| compound | case | theory | remark | N 1s BE (vs. E_vac of the adsorbate-free surface, one-point calibration to experiment) [eV] |
|---|---|---|---|---|
| a-Al₂O₃ with OH coverage of 7.2 nm⁻² | N atom (bonded to 2 C and Hf; one of 3 alike) of intact adsorbed Hf(NEtMe)4, at a coverage of 0.45/nm² | HSE06 ΔSCF on r2SCAN+rVV10 geometries | its lab check passed, but had no case like this; one small patch, and a learned potential made the glass; the surface is metastable, as it has a lower form; at best metastable, as a reacted form is lower | 402.92 |